| compound | case | theory | remark | basal-parameter misfit strain imposed on the film plane (+ tensile, − compressive) [%] | in-plane strain εc imposed through lattice constant c (tensile > 0) [%] |
|---|---|---|---|---|---|
| rutile cell of 8 TiO2 formula units with 2 Ti replaced with Al and 1 O atom removed | lowest arrangement found, (110) film strained 50% of the way to the lattice of RuO2, space group Cm | LDA | not checked against measurements; the film keeps a shear from its dopants' order | -0.82 | 2.57 |